Calculated properties

r²SCAN+rVV10 predicts that the reaction O-H* + Hf(NO3)4 → O-Hf(NO3)3* + HNO3 at a full inhibitor layer of acetylacetone (enol) (bound by Hacac + OH* → C5H7O2* + H2O; 3.3 per nm²) on amorphous HfO<sub>2</sub> with 6.7 OH per 100 Å² of surface (lateral cell area: 1.19 nm²) (remark: one patch of a glass that a learned potential made; the inhibitors move aside, over an unknown barrier) has a transition-state Bader charge of the reacting H atom of 0.64 e and a transition-state Bader charge of the reacting Hf atom of 2.72 e.